Ru2IrO6 [P-3m1] by MACE-MPA-0 (machine-learned potential) => bulk modulus 315 GPa
C2H4N4 [Cc] by rVV10 => energy of formation 0.02 eV/atom
PbH4 [No. 15], external pressure of 1 GPa by HSE06+D3 => calculated band gap 5.11 eV
CdCu8 [I4/mmm] by SevenNet-l3i5 (machine-learned potential) => shear modulus (Hill average) 31.62 GPa, Young's modulus (Hill average) 88.26 GPa, elastic constant C11 191.6 GPa, elastic constant C12 100.2 GPa, elastic constant C13 130.8 GPa, elastic constant C33 163.2 GPa